First-principles data

At the PBE+rVV10L level, Ca2TiRuO6 (I4/m) (on the lattice of Sr2TiRuO6) shows a density of states within about 0.2 eV of the Fermi level of 0.260 states/eV per atom, a spin polarisation near the Fermi level of -95.13 % and a largest spin moment on one atom of 1.401 μB. At the PW91 level, WIrO4 (Cmmm) (-1.6% uniaxial strain along [010]) shows a density of states within about 0.2 eV of the Fermi level of 0.303 states/eV per atom, an energy relative to the unstrained cell of 3.618 meV/atom and a uniaxial stress, positive in tension of -6.224 GPa. At the AM05 level, rhombohedral W<sub>4</sub>Cr (#166) shows a density of states within about 0.2 eV of the Fermi level of 0.547 states/eV per atom. At the r²SCAN+rVV10 level, orthorhombic gold dioxide (AuO<sub>2</sub>) (#63) (+1.5% biaxial strain parallel to (001)) shows a density of states within about 0.2 eV of the Fermi level of 0.738 states/eV per atom.